- magnesium metaphosphate (MgP<sub>2</sub>O<sub>6</sub>) (space group C2/c): r2SCAN 11 component of the elastic stiffness tensor in Voigt notation 94.3 GPa, 12 component of the elastic stiffness tensor in Voigt notation 33.9 GPa, 13 component of the elastic stiffness tensor in Voigt notation 36.7 GPa, 22 component of the elastic stiffness tensor in Voigt notation 145 GPa, 23 component of the elastic stiffness tensor in Voigt notation 62.8 GPa, 33 component of the elastic stiffness tensor in Voigt notation 114 GPa
- V2OF5 (space group P1): r2SCAN+U 24 component of the elastic stiffness tensor in Voigt notation -0.6 GPa, 25 component of the elastic stiffness tensor in Voigt notation -0.3 GPa, 26 component of the elastic stiffness tensor in Voigt notation -13.1 GPa, 34 component of the elastic stiffness tensor in Voigt notation 1.5 GPa, 35 component of the elastic stiffness tensor in Voigt notation -1.5 GPa, 36 component of the elastic stiffness tensor in Voigt notation -12.7 GPa
- La3Co2Zn2 (space group C2/m): r2SCAN 44 component of the elastic stiffness tensor in Voigt notation 25.5 GPa, 55 component of the elastic stiffness tensor in Voigt notation 18.8 GPa, 66 component of the elastic stiffness tensor in Voigt notation 7.8 GPa, 15 component of the elastic stiffness tensor in Voigt notation 5.1 GPa, 25 component of the elastic stiffness tensor in Voigt notation 4.4 GPa, 35 component of the elastic stiffness tensor in Voigt notation 8.2 GPa
- manganese iridium phosphide MnIrP (space group Pnma): r2SCAN 44 component of the elastic stiffness tensor in Voigt notation 58.2 GPa, 55 component of the elastic stiffness tensor in Voigt notation 73.6 GPa, 66 component of the elastic stiffness tensor in Voigt notation 36.0 GPa
- Mn-Co-Rh compound Mn<sub>2</sub>CoRh<sub>9</sub> (space group P4/mmm): r2SCAN 11 component of the elastic stiffness tensor in Voigt notation 329 GPa, 12 component of the elastic stiffness tensor in Voigt notation 176 GPa, 13 component of the elastic stiffness tensor in Voigt notation 172 GPa, 33 component of the elastic stiffness tensor in Voigt notation 337 GPa, 44 component of the elastic stiffness tensor in Voigt notation 158 GPa, 66 component of the elastic stiffness tensor in Voigt notation 166 GPa
- Co<sub>3</sub>Fe(PO<sub>4</sub>)<sub>4</sub> (space group Pm): r2SCAN+U 46 component of the elastic stiffness tensor in Voigt notation -1.2 GPa
- CrVSe4 (space group P2/m): r2SCAN+rVV10 11 component of the elastic stiffness tensor in Voigt notation 102 GPa, 12 component of the elastic stiffness tensor in Voigt notation 29.4 GPa, 13 component of the elastic stiffness tensor in Voigt notation 13.1 GPa, 22 component of the elastic stiffness tensor in Voigt notation 105 GPa, 23 component of the elastic stiffness tensor in Voigt notation 13.5 GPa, 33 component of the elastic stiffness tensor in Voigt notation 41.8 GPa
- Y<sub>6</sub>C<sub>3</sub>Se<sub>2</sub> (space group C2/m): r2SCAN 11 component of the elastic stiffness tensor in Voigt notation 173 GPa, 12 component of the elastic stiffness tensor in Voigt notation 47.9 GPa, 13 component of the elastic stiffness tensor in Voigt notation 47.9 GPa, 22 component of the elastic stiffness tensor in Voigt notation 176 GPa, 23 component of the elastic stiffness tensor in Voigt notation 47.9 GPa, 33 component of the elastic stiffness tensor in Voigt notation 144 GPa
- SrB<sub>5</sub>O<sub>7</sub>F<sub>3</sub> (space group Cmc2<sub>1</sub>): r2SCAN 11 component of the elastic stiffness tensor in Voigt notation 201 GPa, 12 component of the elastic stiffness tensor in Voigt notation 3.4 GPa, 13 component of the elastic stiffness tensor in Voigt notation 11.7 GPa, 22 component of the elastic stiffness tensor in Voigt notation 85.9 GPa, 23 component of the elastic stiffness tensor in Voigt notation 7.4 GPa, 33 component of the elastic stiffness tensor in Voigt notation 60.8 GPa
- Na3Fe(PO4)2 (space group C2/c): r2SCAN+U 46 component of the elastic stiffness tensor in Voigt notation -7.3 GPa
- barium diazide (Ba(N<sub>3</sub>)<sub>2</sub>) (space group P2<sub>1</sub>/m): r2SCAN 11 component of the elastic stiffness tensor in Voigt notation 75.9 GPa, 12 component of the elastic stiffness tensor in Voigt notation 28.1 GPa, 13 component of the elastic stiffness tensor in Voigt notation 22.2 GPa, 22 component of the elastic stiffness tensor in Voigt notation 55.0 GPa, 23 component of the elastic stiffness tensor in Voigt notation 29.2 GPa, 33 component of the elastic stiffness tensor in Voigt notation 61.3 GPa
- cesium copper selenide Cs<sub>3</sub>Cu<sub>8</sub>Se<sub>6</sub> (space group C2/m): r2SCAN 46 component of the elastic stiffness tensor in Voigt notation 0.2 GPa
- SbSe<sub>2</sub> (space group C2/m): r2SCAN+rVV10 46 component of the elastic stiffness tensor in Voigt notation 8.7 GPa
- La-Ir-Au compound La<sub>8</sub>Ir<sub>4</sub>Au (space group R-3m): r2SCAN 11 component of the elastic stiffness tensor in Voigt notation 77.8 GPa, 12 component of the elastic stiffness tensor in Voigt notation 34.1 GPa, 13 component of the elastic stiffness tensor in Voigt notation 23.1 GPa, 33 component of the elastic stiffness tensor in Voigt notation 31.2 GPa, 44 component of the elastic stiffness tensor in Voigt notation 12.7 GPa, 14 component of the elastic stiffness tensor in Voigt notation -1.7 GPa
- chromium(V) fluoride (CrF<sub>5</sub>) (space group P2<sub>1</sub>): r2SCAN+U+rVV10 44 component of the elastic stiffness tensor in Voigt notation 11.7 GPa, 55 component of the elastic stiffness tensor in Voigt notation 8.2 GPa, 66 component of the elastic stiffness tensor in Voigt notation 9.2 GPa, 15 component of the elastic stiffness tensor in Voigt notation -3.1 GPa, 25 component of the elastic stiffness tensor in Voigt notation 0.9 GPa, 35 component of the elastic stiffness tensor in Voigt notation -1.1 GPa
- lithium neodymium titanium oxide LiNdTi<sub>2</sub>O<sub>6</sub> (space group Pmc2<sub>1</sub>): r2SCAN 44 component of the elastic stiffness tensor in Voigt notation 48.2 GPa, 55 component of the elastic stiffness tensor in Voigt notation 88.4 GPa, 66 component of the elastic stiffness tensor in Voigt notation 88.9 GPa
- Ba-Mg-In compound Ba<sub>2</sub>Mg<sub>3</sub>In<sub>5</sub> (space group P-4m2): r2SCAN 11 component of the elastic stiffness tensor in Voigt notation 71.4 GPa, 12 component of the elastic stiffness tensor in Voigt notation 13.1 GPa, 13 component of the elastic stiffness tensor in Voigt notation 26.7 GPa, 33 component of the elastic stiffness tensor in Voigt notation 66.6 GPa, 44 component of the elastic stiffness tensor in Voigt notation 30.1 GPa, 66 component of the elastic stiffness tensor in Voigt notation 23.7 GPa
- La-Pd-Zn-Ga compound La<sub>2</sub>PdZn<sub>3</sub>Ga<sub>4</sub> (space group P-4m2): r2SCAN 11 component of the elastic stiffness tensor in Voigt notation 141 GPa, 12 component of the elastic stiffness tensor in Voigt notation 39.5 GPa, 13 component of the elastic stiffness tensor in Voigt notation 71.2 GPa, 33 component of the elastic stiffness tensor in Voigt notation 124 GPa, 44 component of the elastic stiffness tensor in Voigt notation 48.3 GPa, 66 component of the elastic stiffness tensor in Voigt notation 39.5 GPa
- silver chromium fluoride AgCrF<sub>6</sub> (space group P-1): r2SCAN+U+rVV10 11 component of the elastic stiffness tensor in Voigt notation 81.2 GPa, 12 component of the elastic stiffness tensor in Voigt notation 18.7 GPa, 13 component of the elastic stiffness tensor in Voigt notation 37.0 GPa, 22 component of the elastic stiffness tensor in Voigt notation 55.5 GPa, 23 component of the elastic stiffness tensor in Voigt notation 28.9 GPa, 33 component of the elastic stiffness tensor in Voigt notation 75.4 GPa
- Ca3Zn2As4 (space group C2/m): r2SCAN 11 component of the elastic stiffness tensor in Voigt notation 110 GPa, 12 component of the elastic stiffness tensor in Voigt notation 26.5 GPa, 13 component of the elastic stiffness tensor in Voigt notation 27.8 GPa, 22 component of the elastic stiffness tensor in Voigt notation 110 GPa, 23 component of the elastic stiffness tensor in Voigt notation 42.5 GPa, 33 component of the elastic stiffness tensor in Voigt notation 102 GPa
- Li<sub>2</sub>Sr<sub>8</sub>B<sub>20</sub>O<sub>36</sub>(B<sub>2</sub>O<sub>5</sub>)(OH)<sub>2</sub> (space group P-1): r2SCAN 44 component of the elastic stiffness tensor in Voigt notation 29.8 GPa, 55 component of the elastic stiffness tensor in Voigt notation 72.7 GPa, 66 component of the elastic stiffness tensor in Voigt notation 31.5 GPa, 14 component of the elastic stiffness tensor in Voigt notation 3.4 GPa, 15 component of the elastic stiffness tensor in Voigt notation -0.5 GPa, 16 component of the elastic stiffness tensor in Voigt notation -0.2 GPa
- BaSr<sub>11</sub>Al<sub>4</sub>O<sub>16</sub>F<sub>4</sub> (space group P422): r2SCAN 11 component of the elastic stiffness tensor in Voigt notation 158 GPa, 12 component of the elastic stiffness tensor in Voigt notation 63.2 GPa, 13 component of the elastic stiffness tensor in Voigt notation 65.0 GPa, 33 component of the elastic stiffness tensor in Voigt notation 205 GPa, 44 component of the elastic stiffness tensor in Voigt notation 70.5 GPa, 66 component of the elastic stiffness tensor in Voigt notation 60.2 GPa
- Sr<sub>3</sub>SbP (space group P2<sub>1</sub>/c): r2SCAN+rVV10 44 component of the elastic stiffness tensor in Voigt notation 22.7 GPa, 55 component of the elastic stiffness tensor in Voigt notation 15.8 GPa, 66 component of the elastic stiffness tensor in Voigt notation 19.8 GPa, 15 component of the elastic stiffness tensor in Voigt notation -1.0 GPa, 25 component of the elastic stiffness tensor in Voigt notation -1.2 GPa, 35 component of the elastic stiffness tensor in Voigt notation -5.8 GPa
- magnesium copper germanide MgCu<sub>5</sub>Ge<sub>2</sub> (space group P4/mmm): r2SCAN 11 component of the elastic stiffness tensor in Voigt notation 180 GPa, 12 component of the elastic stiffness tensor in Voigt notation 46.3 GPa, 13 component of the elastic stiffness tensor in Voigt notation 108 GPa, 33 component of the elastic stiffness tensor in Voigt notation 112 GPa, 44 component of the elastic stiffness tensor in Voigt notation 56.8 GPa, 66 component of the elastic stiffness tensor in Voigt notation 14.7 GPa